crystal & space group & system & functional & remark & isotropic component of the aluminum-27 hyperfine interaction [MHz] & b(²⁷Al) = (A$_{∥}$ − A$_{iso}$)/2 [MHz] \\
\hline
alpha-Al2O3 & R-3c & Hf on Al's site next to a vacancy of Al, charge -1, spin 1/2, about C1 symmetry, nucleus: Al with 6 O at 1.88 to 1.94 Å, part of the defect, 3.66 Å from the atom with the most spin & HSE06 & the isotropic part lacks core polarization & -0.37 & 0.38 \\
aluminum nitride AlN & - & Li on the Al site paired with Ca on the Al site, charge -2, spin 1/2, about Cs symmetry, nucleus: Al with 4 N at 1.86 to 1.90 Å, 4.5 Å from the atom with the most spin, mean of 2 alike & r2SCAN on HSE06 geometries & the isotropic part lacks core polarization & 3.30 & 1.13 \\